MoTiBr6 (space group F222, #22) / r²SCAN+rVV10 / largest altermagnetic splitting 0.08 eV / mean altermagnetic splitting 0.017 eV / lead of the best altermagnetic order over the best other 3.7 meV per magnetic atom
MgMnO3 (space group R3c) / r²SCAN+U / theoretical band gap 1.32 eV